Calculated properties

formula  symmetry  functional  remark  surface energy [J/m2]
(100)-oriented intermetallic Ca2Rh3Sn5 surface  Cmc21  DFT (r2SCAN)  perhaps lowered by a distortion  0.98